Q: What does r²SCAN+rVV10 give for the etch step (*O)3SiF + HF(g) + NH3(g) → (*O)2SiF2 + *OH + NH3(g) (HF breaking the Si-O back bond, with NH3 as the proton's relay) on a-SiO$_2$ with a free-OH surface coverage of 1.4 groups/nm² (site: Si, initial bonds: F 1.58 Å, O 1.62 Å, O 1.64 Å, O 1.66 Å, bond broken: 1.66 Å, cell area: 1.45 nm²) (remark: one patch of a glass that a learned potential made; one site of one small amorphous model; other bonds change too; the surface is metastable, as it has a lower form)?
A: The highest occupied level of the slab (after the step, with any gaseous product gone, relative to vacuum) is -7.65 eV, the lowest unoccupied level of the slab (after the step, with any gaseous product gone, relative to vacuum) is -1.92 eV and the change in the cell's outward dipole (after the step, with any gaseous product gone, from the surface before the step) is 0.02 e Å.